We ran r2SCAN on Mg on Te's site in alpha-TeO2 (P41212) and found that its Bader charge of the Mg atom in charge state 0 is 1.78 e and its Bader charge of the Mg atom in charge state -2 is 1.77 e.

When Mg on the Cd site in wurtzite CdS (P6$_3$mc, hexagonal) is calculated with r²SCAN+rVV10, the Bader charge of the Mg atom in charge state 0 is 1.68 e.